Computed values

With r2SCAN + SOC, we obtain for holes in triclinic Li₂UMo₂O₁₀ (space group P1̄) (remark: The holes are so heavy that they may hop rather than move in bands, which the calculation assumes) a thermoelectric power (TEP) at 600 K with doping of 1e+18 per cubic centimetre of 786 μV K⁻¹, a thermoelectric power (TEP) at 600 K with doping of 1e+19 per cubic centimetre of 588 μV K⁻¹, a thermoelectric power (TEP) at 600 K with doping of 1e+20 per cubic centimetre of 388 μV K⁻¹ and a thermoelectric power (TEP) at 600 K with doping of 1e+21 per cubic centimetre of 182 μV K⁻¹.

Calculations on tetragonal Ba₂Sr₂BiSbO (space group I4mm) with r2SCAN+rVV10 and r2SCAN yield a peak electromechanical coupling k² of the shear thickness mode of 3.0 %, a maximum effective transverse piezoelectric coefficient e31,f of 0.36 C/m2 and a maximum energy harvesting figure of merit of 0.46 GPa.

With HSE06 + SOC, we obtain for Ga2SeS2 (space group Imm2) an undoped electrical conductivity over relaxation time at 900 K of 0.00021 ×10¹⁸ per Ω m s.

Calculations on cubic WMo (space group Fd3̄m) with r²SCAN yield an unscreened plasma energy ħω_pl of 7.5 eV, a vF,rms of 0.89 ×10⁶ m/s, a logarithmic average phonon frequency ω_log of 21 meV, an Allen–Dynes root-mean-square phonon frequency ω2 of 23 meV, an electron-phonon coupling constant λ times mean square phonon energy of 160 meV² and a median phonon energy weighted by α²F(ω)/ω of 21 meV.

With HSE06 + SOC, we obtain for holes in orthorhombic Ca₃PbH₂ (space group Cmcm) a maximum power factor divided by relaxation time at 300 K with a Seebeck coefficient magnitude of at least 100 μV/K of 3.5 ×10¹⁰ W/(m K² s) and a maximum power factor divided by relaxation time at 600 K with a Seebeck coefficient magnitude of at least 100 μV/K of 8.7 ×10¹⁰ W/(m K² s).

With HSE06 + SOC, we obtain for electron transport in cubic cuprous oxide (space group Fd3̄m) a maximum PF/τ at 300 K of 4.2 ×10¹⁰ W/(m K² s), a maximum PF/τ at 600 K of 12 ×10¹⁰ W/(m K² s) and a maximum PF/τ at 900 K of 21 ×10¹⁰ W/(m K² s).

With r2SCAN + SOC, we obtain for CsCl-type barium telluride (remark: The undoped crystal's own electrons and holes change the coefficient by 10 μV/K or more up to 10¹⁸ per cm³ at 900 K, and the second set's often at heavier doping and lower temperature too. Those values hang on the gap, and on giving electrons and holes the same relaxation time. r2SCAN usually makes a gap too narrow. HSE06 gives these bands a gap of 1.42 eV) an intrinsic S at T = 600 K (DOS scattering model) of -220 μV K⁻¹ and an intrinsic S at T = 900 K (DOS scattering model) of -227 μV K⁻¹.

With r2SCAN+rVV10, we obtain for defect chalcopyrite cadmium gallium selenide a √⟨u_c²⟩ of Cd at 298 K of 0.134 Å, an rms vibrational amplitude of cadmium in a direction perpendicular to c at 298 K of 0.119 Å, a √⟨u_c²⟩ of Ga at 298 K of 0.102 Å, an rms vibrational amplitude of gallium in a direction perpendicular to c at 298 K of 0.109 Å, a √⟨u_c²⟩ of Se at 298 K of 0.107 Å and an rms vibrational amplitude of selenium in a direction perpendicular to c at 298 K of 0.107 Å.